According to DFT (PBE), VW2Ta3C6 [P-6] has a DOS within ~0.4 eV of E_F of 0.447 states/eV per atom.
According to DFT-LDA, CoCu2Al3 [P4/mmm] has a DOS within ~0.4 eV of E_F of 0.338 states/eV per atom, a spin polarization near E_F of -7.14 % and a largest local magnetic moment (spin contribution) of 0.490 μ_B.
According to DFT (PBE), C2SiW [P3m1, trigonal] has a DOS within ~0.4 eV of E_F of 0.342 states/eV per atom.
At the AM05 level, C11b Si2W shows a DOS within ~0.4 eV of E_F of 0.126 states/eV per atom.
At the PW91 level, L12 AgAu3 shows a DOS within ~0.4 eV of E_F of 0.281 states/eV per atom, a G_Hill of 23.05 GPa, a Hill-averaged Young's modulus of 64.92 GPa and an alloy formation energy referenced to the Fm-3m phases of silver and gold of -43.68 meV atom⁻¹.
At the WC level, Ta2NbSi6 [C222] shows a DOS within ~0.4 eV of E_F of 0.308 states/eV per atom.
At the DFT-LDA level, a neutral Ga-on-As antisite in GaBPAs [R3m] (28-atom cell) shows a DOS within ~0.4 eV of E_F of 0.169 states/eV per atom.
At the optB88-vdW level, SnSi4GeC4 [Cm] shows a DOS within ~0.4 eV of E_F of 0.095 states/eV per atom and a mixing energy relative to SnSi4Ge5 and SnSi4C5 in the Cm structure of 213.2 meV atom⁻¹.
According to r2SCAN meta-GGA, a neutral vacant antimony site (site 2 of 3) in La2MnSb4 [P-4m2, tetragonal] (supercell size: 28 atoms) has a DOS within ~0.4 eV of E_F of 0.382 states/eV per atom, a spin polarization near E_F of -2.62 %, a cell spin magnetic moment of 0.146 μ_B and a largest local magnetic moment (spin contribution) of 4.038 μ_B.
At the DFT (PBEsol) level, a neutral carbon interstitial in Hf2S [P6_3/mmc, hexagonal] (supercell size: 24 atoms) shows a DOS within ~0.4 eV of E_F of 0.401 states/eV per atom.
According to DFT (PBEsol), tantalum-site tungsten in PbSe2Ta [P-6m2, hexagonal] (doped with 25% tungsten) (remark: doubtful) has a DOS within ~0.4 eV of E_F of 0.249 states/eV per atom.
According to DFT (PBEsol), a neutral vacant molybdenum site (site 2 of 4) in ordered W0.375Mo0.625 [Pmmm, orthorhombic] (supercell size: 32 atoms) has a DOS within ~0.4 eV of E_F of 0.581 states/eV per atom.
According to vdW-DF-cx, nickel-site palladium in C15 HfNi2 (substitution level 1/16) has a DOS within ~0.4 eV of E_F of 0.764 states/eV per atom.
According to r2SCAN+D3(BJ), a neutral Se vacancy (site 2 of 3) in TaWSSe3 [P3m1] (24-atom cell) has a DOS within ~0.4 eV of E_F of 0.396 states/eV per atom.
According to DFT (PBE), AuCoZr4 [I422, tetragonal] has a DOS within ~0.4 eV of E_F of 1.312 states/eV per atom.
At the DFT (PBEsol) level, a neutral Sb-on-Te antisite (site 1 of 4) in SnGeSb4Te8 [P-1] (28-atom cell) shows a DOS within ~0.4 eV of E_F of 0.429 states/eV per atom.